beta-magnesium chloride [P-3m1, No. 164] / r2SCAN+rVV10 / energy above hull: 0.0 meV/atom / cohesive energy: 3.71 eV/atom / density: 2.39 g/cm³ [experimental value: MgCl2 (R-3m): cohesive energy 245.69 kcal/mol, or 3.5514 eV per atom (single crystal, 0 K); MgCl2 (chloromagnesite, R-3m): density 2.325 g/cm³]
molybdenum trifluoride [Pm-3m, No. 221] / r2SCAN+U and HSE06 / highest polar longitudinal frequency: 652 cm-1
Al2Se2S [Imm2], at 300 K / r2SCAN+rVV10 / median speed (heat carriers along the best direction): 2.1 km/s / median lifetime (heat carriers along the best direction): 25 ps
TmFeO3 [P63cm] / r2SCAN+U and PBEsol+U / electronic permittivity: 5.81 / ionic permittivity: 9.68 / refractive index: 2.41 / birefringence: 0.007 / reflectance below the gap: 0.171 / electronic polarisability: 8.87 Å³ per formula unit
CsHSeO4 [P21/c] / DFT-r2SCAN / mean phonon frequency (Cs): 57 cm-1 / mean phonon frequency (H): 1594 cm-1 / mean phonon frequency (Se): 315 cm-1 / mean phonon frequency (O): 422 cm-1
MgTiNi2Sb2 [I-42d], electrons / r2SCAN + spin-orbit coupling (remark: The undoped crystal's own electrons and holes change the coefficient by 10 μV/K or more up to 10¹⁹ per cm³ at 600 K and up to 10²⁰ at 900 K, and the second set's often at heavier doping and lower temperature too. Those values, of which some even have their sign reversed, hang on the gap, and on giving electrons and holes the same relaxation time. HSE06 gives these bands a gap of 0.54 eV) / Seebeck coefficient at 600 K (doping 1e+18 per cm³): -49 μV/K / Seebeck coefficient at 600 K (doping 1e+19 per cm³): -419 μV/K / Seebeck coefficient at 600 K (doping 1e+20 per cm³): -295 μV/K / Seebeck coefficient at 600 K (doping 1e+21 per cm³): -127 μV/K
Hf3GaC2 (hafnium gallium carbide) [P63/mmc, No. 194] / DFT-r2SCAN / volume: 15.0 Å³ per atom
lithium hexafluoroantimonate [R-3, No. 148] / DFT-r2SCAN / rms displacement at 298 K (Li, c): 0.134 Å / rms displacement at 298 K (Li, perpendicular to c): 0.139 Å / rms displacement at 298 K (Sb, c): 0.094 Å / rms displacement at 298 K (Sb, perpendicular to c): 0.100 Å / rms displacement at 298 K (F, c): 0.133 Å / rms displacement at 298 K (F, perpendicular to c): 0.134 Å
AgInGeSe4 [I-4, No. 82], electron carriers / r2SCAN + spin-orbit coupling / Seebeck coefficient at 300 K (doping 1e+18 per cm³): -287 μV/K / Seebeck coefficient at 300 K (doping 1e+19 per cm³): -117 μV/K / Seebeck coefficient at 300 K (doping 1e+20 per cm³): -32 μV/K
La3ZrSb5 (lanthanum zirconium antimonide) [P63/mcm, No. 193] / r2SCAN+rVV10 / mean phonon frequency (La): 101 cm-1 / mean phonon frequency (Zr): 155 cm-1 / mean phonon frequency (Sb): 108 cm-1
RbAg3S2 (rubidium silver sulfide) [C2/m, No. 12], holes in the valence band / r2SCAN + spin-orbit coupling (remark: The undoped crystal's own electrons and holes change the coefficient by 10 μV/K or more up to 10¹⁸ per cm³ at 600 K and up to 10¹⁹ at 900 K, and the second set's often at heavier doping and lower temperature too. Those values, of which some even have their sign reversed, hang on the gap, and on giving electrons and holes the same relaxation time. r2SCAN usually makes a gap too narrow. HSE06 gives these bands a gap of 1.15 eV) / Seebeck coefficient at 600 K (doping 1e+18 per cm³): 536 μV/K / Seebeck coefficient at 600 K (doping 1e+19 per cm³): 465 μV/K / Seebeck coefficient at 600 K (doping 1e+20 per cm³): 271 μV/K / Seebeck coefficient at 600 K (doping 1e+21 per cm³): 97 μV/K
W3MoTe8 [P-6m2] / r2SCAN+rVV10 and r2SCAN / mean longitudinal polar phonon: 28 meV